Simulation summary

crystal & symmetry & case & functional & RPA-corrected E$_f$(V_Ag) [eV] \\
\hline
Ag$_2$S$_2$SiTe & Imm2, orthorhombic & neutral vacant Ag site (Va$_{\mathrm{Ag}}$) & r²SCAN+rVV10 with the RPA's correction & 0.84 \\
AgGaHg$_2$S$_4$ & I$\bar{4}$2m, tetragonal & neutral vacant Ag site (Va$_{\mathrm{Ag}}$) & r²SCAN with the RPA's correction & 1.30 \\